formula  symmetry  functional  bulk modulus [GPa]
W2Ru2CuNi3  Fmmm  GGA-PBEsol  281